Calculated properties

Q: What does DFT (r2SCAN) give for TlGeSbO₆ (P312)?
A: The separation ΔE between the top valence band and the next lower band at the hole band edge is 0.46 eV, the minimum splitting between the top two valence bands near the VBM is 0.10 eV, the splitting between the spin-up and spin-down conduction band minima is 0.00 eV and the splitting between the spin-up and spin-down valence band maxima is 0.00 eV.

Task: estimate the DFT (r2SCAN) result for Ga3BO6 (Pnma).
Answer: separation ΔE between the top valence band and the next lower band at the hole band edge 0.00 eV, minimum CB to CB+1 separation ΔE_min around the CBM 1.96 eV, minimum splitting between the top two valence bands near the VBM 0.00 eV, splitting between the spin-up and spin-down conduction band minima 0.00 eV and splitting between the spin-up and spin-down valence band maxima 0.00 eV

Task: estimate the r2SCAN+rVV10 result for Si₇AsH₇ (P1).
Answer: separation ΔE between the top valence band and the next lower band at the hole band edge 0.72 eV, minimum CB to CB+1 separation ΔE_min around the CBM 0.53 eV and minimum splitting between the top two valence bands near the VBM 0.61 eV

Q: What does DFT (r2SCAN) give for TlPb₂Nb₃O₁₀ (C2/m)?
A: The separation ΔE between the top valence band and the next lower band at the hole band edge is 0.19 eV, the minimum CB to CB+1 separation ΔE_min around the CBM is 0.00 eV, the minimum splitting between the top two valence bands near the VBM is 0.00 eV, the splitting between the spin-up and spin-down conduction band minima is 0.00 eV and the splitting between the spin-up and spin-down valence band maxima is 0.00 eV.

Q: What does r2SCAN+rVV10 give for RuBi₄Br₂ (C2/m)?
A: The separation ΔE between the top valence band and the next lower band at the hole band edge is 0.75 eV, the minimum CB to CB+1 separation ΔE_min around the CBM is 0.28 eV, the minimum splitting between the top two valence bands near the VBM is 0.21 eV and the larger of the average electron and hole effective masses is 3.21 mₑ.

Q: What does r2SCAN+rVV10 give for PbSn(CN₂)₂ (Pmc2₁)?
A: The separation ΔE between the top valence band and the next lower band at the hole band edge is 0.31 eV, the minimum CB to CB+1 separation ΔE_min around the CBM is 0.00 eV, the minimum splitting between the top two valence bands near the VBM is 0.00 eV, the mh* (lightest in-plane direction) is 0.26 mₑ and the in-plane m*h,max/m*h,min is 16.7.

Task: estimate the r2SCAN+rVV10 result for infinite-layer SrFeO₂.
Answer: separation ΔE between the top valence band and the next lower band at the hole band edge 0.93 eV, minimum CB to CB+1 separation ΔE_min around the CBM 1.24 eV and minimum splitting between the top two valence bands near the VBM 0.34 eV

Task: estimate the r2SCAN+rVV10 result for NaGe₂H₂(OH) (P-3m1).
Answer: separation ΔE between the top valence band and the next lower band at the hole band edge 0.00 eV, minimum CB to CB+1 separation ΔE_min around the CBM 0.19 eV, minimum splitting between the top two valence bands near the VBM 0.00 eV and avg. intralayer electron eff. mass 0.07 mₑ

Q: What does r2SCAN+rVV10 give for Li₄CuCl₅ (C2/c)?
A: The separation ΔE between the top valence band and the next lower band at the hole band edge is 0.61 eV, the minimum CB to CB+1 separation ΔE_min around the CBM is 1.77 eV, the minimum splitting between the top two valence bands near the VBM is 0.51 eV, the splitting between the spin-up and spin-down conduction band minima is 0.00 eV and the splitting between the spin-up and spin-down valence band maxima is 0.00 eV.

Q: What does r2SCAN+rVV10 give for Ruddlesden–Popper Cs2SnI2Cl2 (I4/mmm)?
A: The separation ΔE between the top valence band and the next lower band at the hole band edge is 1.72 eV, the minimum CB to CB+1 separation ΔE_min around the CBM is 0.00 eV, the minimum splitting between the top two valence bands near the VBM is 1.62 eV, the splitting between the spin-up and spin-down conduction band minima is 0.00 eV and the splitting between the spin-up and spin-down valence band maxima is 0.00 eV.

Q: What does r2SCAN+rVV10 give for InSiHS (P-3m1)?
A: The separation ΔE between the top valence band and the next lower band at the hole band edge is 0.00 eV, the minimum CB to CB+1 separation ΔE_min around the CBM is 0.42 eV, the minimum splitting between the top two valence bands near the VBM is 0.00 eV, the splitting between the spin-up and spin-down conduction band minima is 0.00 eV, the splitting between the spin-up and spin-down valence band maxima is 0.00 eV and the mean valence-band hole mass parallel to the layers is 0.34 mₑ.

Task: estimate the r2SCAN+rVV10 result for cubic CsSnBr3 (Pm-3m) (remark: or more).
Answer: separation ΔE between the top valence band and the next lower band at the hole band edge 3.00 eV and minimum splitting between the top two valence bands near the VBM 3.00 eV

Q: What does r2SCAN+rVV10 give for Cs2AgAuBr6 (I4/mmm)?
A: The separation ΔE between the top valence band and the next lower band at the hole band edge is 0.93 eV, the minimum CB to CB+1 separation ΔE_min around the CBM is 2.81 eV, the minimum splitting between the top two valence bands near the VBM is 0.76 eV and the maximum DOS mass md* of the two carrier types is 2.13 mₑ.

Task: estimate the r2SCAN+rVV10 result for BaSn₂I₆ (R-3m).
Answer: separation ΔE between the top valence band and the next lower band at the hole band edge 0.32 eV, minimum CB to CB+1 separation ΔE_min around the CBM 0.08 eV, minimum splitting between the top two valence bands near the VBM 0.17 eV, larger of the average electron and hole effective masses 1.57 mₑ and heavier-to-lighter carrier mean effective mass ratio 3.61

Task: estimate the a calculation of effective masses (r2SCAN on HSE06's structure, without spin-orbit coupling) result for Mg₃ScO₃N (P4/nmm).
Answer: separation ΔE between the top valence band and the next lower band at the hole band edge 0.00 eV, minimum CB to CB+1 separation ΔE_min around the CBM 1.09 eV, minimum splitting between the top two valence bands near the VBM 0.00 eV and mean m* of the heavier charge carrier (r²SCAN) 0.44 mₑ

Q: What does r2SCAN+rVV10 give for GaGeSe (P-3m1)?
A: The separation ΔE between the top valence band and the next lower band at the hole band edge is 0.00 eV, the minimum CB to CB+1 separation ΔE_min around the CBM is 0.57 eV, the minimum splitting between the top two valence bands near the VBM is 0.00 eV, the splitting between the spin-up and spin-down conduction band minima is 0.00 eV, the splitting between the spin-up and spin-down valence band maxima is 0.00 eV and the avg. intralayer electron eff. mass is 0.12 mₑ.

Task: estimate the r2SCAN+rVV10 result for PdPtCl₆ (P-1).
Answer: separation ΔE between the top valence band and the next lower band at the hole band edge 0.58 eV, minimum CB to CB+1 separation ΔE_min around the CBM 1.06 eV, minimum splitting between the top two valence bands near the VBM 0.18 eV and maximum DOS mass md* of the two carrier types 4.70 mₑ

Q: What does DFT (r2SCAN) give for CaMn₅As₄ (P-3m1)?
A: The separation ΔE between the top valence band and the next lower band at the hole band edge is 0.00 eV, the minimum CB to CB+1 separation ΔE_min around the CBM is 0.00 eV and the minimum splitting between the top two valence bands near the VBM is 0.00 eV.

Task: estimate the DFT (r2SCAN) result for Li₃BN₂ (P4₂/mnm).
Answer: separation ΔE between the top valence band and the next lower band at the hole band edge 0.00 eV, minimum CB to CB+1 separation ΔE_min around the CBM 0.00 eV, minimum splitting between the top two valence bands near the VBM 0.00 eV, splitting between the spin-up and spin-down conduction band minima 0.00 eV and splitting between the spin-up and spin-down valence band maxima 0.00 eV

Q: What does r2SCAN+rVV10 give for KLaSiS₄ (P2₁)?
A: The separation ΔE between the top valence band and the next lower band at the hole band edge is 0.28 eV, the minimum CB to CB+1 separation ΔE_min around the CBM is 0.38 eV and the minimum splitting between the top two valence bands near the VBM is 0.15 eV.

Q: What does r2SCAN+rVV10 give for AlGeSe (R-3m)?
A: The separation ΔE between the top valence band and the next lower band at the hole band edge is 0.00 eV, the minimum CB to CB+1 separation ΔE_min around the CBM is 0.21 eV, the minimum splitting between the top two valence bands near the VBM is 0.00 eV and the mean valence-band hole mass parallel to the layers is 0.27 mₑ.

Q: What does r2SCAN+rVV10 give for MgZn(OH)₄ (P-3m1)?
A: The separation ΔE between the top valence band and the next lower band at the hole band edge is 0.00 eV, the minimum CB to CB+1 separation ΔE_min around the CBM is 1.94 eV, the minimum splitting between the top two valence bands near the VBM is 0.00 eV and the mean valence-band hole mass parallel to the layers is 2.17 mₑ.

Q: What does r2SCAN+rVV10 give for HfSn₂SeS₅ (P3m1)?
A: The separation ΔE between the top valence band and the next lower band at the hole band edge is 0.00 eV, the minimum CB to CB+1 separation ΔE_min around the CBM is 0.08 eV and the minimum splitting between the top two valence bands near the VBM is 0.00 eV.

Task: estimate the DFT (r2SCAN) result for SrCoO2 (Fmmm).
Answer: separation ΔE between the top valence band and the next lower band at the hole band edge 0.44 eV, minimum CB to CB+1 separation ΔE_min around the CBM 0.23 eV and minimum splitting between the top two valence bands near the VBM 0.30 eV